## HfGeO4 in I-4m2
DFT-LDA results
computed VBM–CBM gap: 2.7 eV

## MnFePdNi in Pmm2
PET-OMat-S (machine-learned potential) results
modulus of rigidity (Hill average): 61.56 GPa
E$_{Hill}$: 161.8 GPa
Poisson's ratio (Hill): 0.314
longitudinal wave speed c$_{L}$ in a polycrystal: 5.090 km s⁻¹
shear sound speed (polycrystalline): 2.651 km s⁻¹
θ$_{D}$ from elastic constants: 374.9 K

## alpha-trititanium pentoxide, (001) face, 5.0 Å thick layer
GGA-PBE results
remark: doubtful: it includes the strain energy of another functional's geometry
surface energy: 0.9 J/m²

## WMoSSe3 in Cm
r2SCAN+D3(BJ) results
formation enthalpy: -0.8 eV/atom